Calculated properties

formula	system	theory	result
the gas-phase reaction Ru(C2H5)Cp(CO)2 + Si(OH)(NH2)3 → Ru(OSi(NH2)3)(C2H5)(CO)2 + CpH	second reactant: a molecular model of a silanol on nitride; surface modeled: silicon nitride	ωB97X-D3(BJ)	Ru–C interatomic distance for the bond that reacts in the first reactant 2.25 Å; first-reactant Mayer bond order for the Ru–C bond that undergoes reaction 1.82; Ru Hirshfeld charge (first reactant) 0.33 e; R_H–O (reacting bond in reactant 2) 0.96 Å; second-reactant Mayer bond order for the H–O bond that undergoes reaction 0.94
transition state of the gas-phase reaction RuCp2 + Si(OH)3(Si(OH)3) → Ru(Si(OH)3)Cp + Si(OH)3(cyclo[CHCHCHCHCH])	singlet path, step 2 of 2; second reactant: a molecular model of an oxygen vacancy, which is an Si-Si bond; surface modeled: silica	ωB97X-D3(BJ)	scissile Ru–C bond distance 2.09 Å; Mayer bond order of the reaction's scissile Ru–C bond 1.56; bond length d_Si–Si of the cleaving bond 3.39 Å; MBO of the breaking Si–Si bond 0.05; Ru–Si separation for the bond created by the reaction 2.30 Å; Ru–Si Mayer BO (bond made in the reaction) 0.99
intermediate of the gas-phase ligand exchange RuCp2 + AlH3 → RuHCp + AlH2Cp	singlet state, old and new bonds both present	ωB97X-D3(BJ)	scissile Ru–C bond distance 2.34 Å; Mayer bond order of the reaction's scissile Ru–C bond 0.88; scissile Al–H bond distance 1.80 Å; Mayer bond order of the reaction's scissile Al–H bond 0.46; Ru–H separation for the bond created by the reaction 1.68 Å; Ru–H Mayer BO (bond made in the reaction) 0.48
transition state of the gas-phase reaction Ru(EtCp)(dmpd) + C6H5OH → Ru(OC6H5)(EtCp) + Hdmpd	singlet path; second reactant: a molecular model of a phenolic hydroxyl; surface modeled: an oxidised carbon mask, or a resist; Hdmpd: 2,4-dimethyl-1,3-pentadiene, dmpd: 2,4-dimethylpentadienyl	ωB97X-D3(BJ)	interatomic distance R(Ru-C) of the cleaving bond 2.12 Å; Ru-C Mayer bond order (breaking bond) 1.93; interatomic distance R(H-O) of the cleaving bond 1.19 Å; H-O Mayer bond order (breaking bond) 0.44; forming Ru–O bond length 2.12 Å; Ru–O Mayer bond order (forming bond) 0.28